Simulation summary

| Formula | Symmetry | Theory | Result | experiment |
|---|---|---|---|---|
| BiLaO3 | C2/c, No. 15 | DFT (r2SCAN) | Ps 0.0 μC/cm2 | - |
| BaZnF4 (barium zinc fluoride) | Cmc2_1, No. 36 | DFT (r2SCAN) | Ps 10.2 μC/cm2; upper limit of the energy barrier to polarisation reversal 12.8 meV/atom; upper bound to the double-well depth of the polar distortion 12.8 meV/atom; upper bound on the ideal switching field 20.9 MV/cm; energy of the nonpolar reference structure relative to the polar phase 12.8 meV/atom | spontaneous polarisation 9.7 μC/cm² |